BN in F-43m, O on N's site next to Si on B's site, charge +1, spin 1/2, about Cs symmetry, nucleus: B with 4 N at 1.55 to 1.57 Å, 2.39 Å from the atom with the most spin, mean of 2 alike; HSE06 (remark: this charge is never the stable one; in a test radical the isotropic part was over 25% off the all-electron value); isotropic ¹¹B hyperfine coupling constant 16.8 MHz; ¹¹B anisotropic hyperfine constant b (A∥ = a + 2b) 1.90 MHz